Computed values

According to B2GP-PLYP-D3(BJ)//ωB97X-D3(BJ), electron-attachment-induced OH loss from gas-phase GaCl2(OH) giving GaCl2⁻ (remark: not checked against measurements) has a 0 K thermochemical limit for the reaction of 1.21 eV.

According to optB86b-vdW on r2SCAN geometries, Co_i diffusion in molybdenum monophosphide [P-6m2] (remark: not checked against measurements) has a diffusion barrier along [001] of 1.82 eV, an upper limit on the migration energy for diffusion in all three dimensions of 3.44 eV and an E_sol of Co at the highest saddle point (μ_Co = E_bulk) of 4.14 eV.

According to HSE06 on r2SCAN+rVV10 geometries, Hf0.5Zr0.5O2 in the tetragonal P42/nmc structure with Co replacing 9.38% of the cations, charge-balanced by vacancies on 4.69% of the O sites (zero stress, one Zr15Hf14Co3O61 special quasirandom structure (SQS)) (remark: not checked against measurements) has a calculated band gap E_g (counting any defect levels) of 4.5 eV.

At the r2SCAN+rVV10 level, single Cr atom on freestanding 1T-HfSe2 monolayer with two Se vacancies at nearest sites on opposite faces (remark: this method missed its lab check; the empty opening is metastable) shows an E_sheet + E_free atom − E_sheet+atom at the most stable site of 2.71 eV, an energy at the penetration transition state, referenced to the free atom of -1.58 eV, a formation energy at the most stable site, referenced to bulk Cr of 1.04 eV, an energy at the through-sheet saddle point with respect to bulk chromium of 2.17 eV, a ΔE at the most stable site, relative to an adatom on the defect-free sheet of -0.53 eV and an energy at the top of the pass-through path measured from the adatom state on the pristine monolayer of 0.60 eV.

According to ωB97M-V/C-PCM//B3LYP-D4, the cleavage of the Si–H bond in Si(SiH3)3-H (Si cluster model) by aqueous H2F3⁻ (3 additional explicit H₂O, etchant at 1 mol L⁻¹, associative reaction path) (remark: this method missed its lab check) has a ΔG of the reactant complex vs. separated reactants (25 °C) of 37.2 kJ mol⁻¹, a free energy of TS1 with respect to the isolated reactants at 25 °C (Si–F formation with 3 H transfers) of 91.9 kJ mol⁻¹, a ΔG(INT) vs. separated reactants (adduct, 25 °C) of 74.0 kJ mol⁻¹, a ΔG_TS2 (Si-H breaking + H transfer, T = 25 °C, relative to the free reactants) of 96.8 kJ mol⁻¹ and a relative Gibbs energy of the post-reaction complex (25 °C, separated reactants as zero) of -20.3 kJ mol⁻¹.

At the ωB97M-V/C-PCM//B3LYP-D4 level, the aqueous cleavage of the B-O bond of B(OH)2-OSi(OH)3 (a cluster model of borosilicate glass) by water (helped by H2PO4⁻) (3 additional explicit H₂O, etchant at 1 mol L⁻¹, associative reaction path) (remark: this method missed its lab check) shows a relative Gibbs energy of the post-reaction complex (25 °C, separated reactants as zero) of -0.9 kJ mol⁻¹.

According to RPBE + dilute-defect thermodynamics, CuAl [C2/m] (Al-rich by 0.2 at.%, β = 125°) (remark: the same calculation in r2SCAN missed its lab check on diffusion in compounds) has an apparent activation energy for a-axis diffusion by the Al vacancy mechanism at 300 °C, vacancy formation plus migration of 1.88 eV, an apparent activation energy for a-axis diffusion by the Cu vacancy mechanism at 300 °C, vacancy formation plus migration of 1.23 eV, an E_a,eff(Al_i, ∥a, 300 °C), formation plus migration of 1.58 eV and an E_a,eff(Cu_i, ∥a, 300 °C), formation plus migration of 2.04 eV.

According to ωB97M-V//ωB97X-D3(BJ), the gas-phase dissociation BCl(OiPr)⁻ (in loosely held pieces) → BCl⁻ + OiPr (remark: not checked against measurements) has a D(0 K) of 5.55 eV.

According to r2SCAN meta-GGA, an In atom (bonded to 6 O; 2.72 Å from the defect) at interstitial H (charge +1; as a hydroxyl; nearest metals In at 2.7 Å, Ga at 2.7 Å, In at 2.7 Å, In at 2.8 Å and In at 2.9 Å) in amorphous 4:1:1 indium-gallium-zinc oxide (remark: such values missed their lab check, which had only other elements; a learned potential made the glass) has an indium-115 quadrupolar coupling C_Q of 218 MHz and an electric field gradient asymmetry parameter of 0.81.

At the r2SCAN on r2SCAN+rVV10 geometries level, a freestanding (100)-oriented Hf0.5Zr0.5O2 thin film 6 cation layers thick, cut from the ferroelectric orthorhombic Pca2_1 phase (polar axis c, Hf and Zr in alternate planes, 1×2 cell, bare, doped with 2 La for Hf and 1 O vacancy per 51 Å² cell, dopants in the second cation layer at the face with the lower vacuum level before doping) (remark: the same calculation in r2SCAN+rVV10 missed its lab check; the doped film is only metastable with the dopants in the middle) shows a La segregation energy with respect to the middle of the slab (negative values favour segregation) of -0.113 eV per La.

At the r2SCAN meta-GGA level, a single SnTe sheet adopting the SnS crystal structure (in a form with no polar shift, on its own relaxed lattice) (remark: not checked against measurements) shows a total energy minus that of the polar form of 17.80 meV per 4-atom cell.

According to r2SCAN+rVV10, the reaction O(surface) + 2 HCl(g) → 2 Cl(surface) + H2O(g) on surface obtained from bare rutile SnO2(110) by removing 7.0 O per nm² and incorporating 2 Cl for every O lost (periodic surface cell, 1.29 nm² in area) (remark: not checked against measurements; a rebuilt layer, which a real surface needn't reach; sensitive to the slab's thickness) has a mean reaction energy between zero coverage and this coverage of -0.96 eV and an average ΔE of reaction over the coverage range from 4.7 per nm² to the present coverage of 0.67 eV.

According to r2SCAN+rVV10, the etch step *Ga + *OH + HF(g) + NH3(g) → *Ga-F + H2O(g) + NH3(g) (HF turning OH into H2O, with NH3 as the proton's relay, with its F going to Ga) on amorphous InGaZnO4 with an OH coverage of 6.9 nm⁻² (periodic surface cell, 1.16 nm² in area) (remark: not checked against measurements; one patch of a glass that a learned potential made; the product is barely a minimum; the surface is metastable, as it has a lower form) has an energy of the adsorbed products relative to the separated reactants, before desorption of -1.82 eV and a desorption energy (E_des) of both product molecules of 1.49 eV.

At the binary-encounter-Bethe (BEB) theory on Hartree-Fock orbitals with an ωB97M-V threshold level, gaseous Si(nBu)F2 (name: butyldifluorosilicon) (remark: not checked against measurements) shows a total electron-impact ionization cross section Q_ion(70 eV) of 14.3 Å², a total electron-impact ionization cross section Q_ion(100 eV) of 14.3 Å², a total electron-impact ionization cross section Q_ion(200 eV) of 11.8 Å², a total electron-impact ionization cross section Q_ion(500 eV) of 7.13 Å² and a total electron-impact ionization cross section Q_ion(1000 eV) of 4.38 Å².

At the r2SCAN meta-GGA level, wurtzite-type Al0.83Sc0.17N with yttrium substituted on 2.08% of the cation sites (zero stress, one Al39Sc8YN48 special quasirandom structure (SQS)) (remark: the same calculation in HSE06 missed its lab check) shows a calculated band gap E_g (counting any defect levels) of 4.2 eV.

According to PBE0-D3(BJ)//ωB97X-D3(BJ), the gas-phase electron-impact dissociative ionization Sc(OH)3 + e⁻ → OH⁺ + Sc(OH)2 + 2e⁻ (remark: not checked against measurements) has a 0 K thermochemical limit for the reaction of 18.21 eV.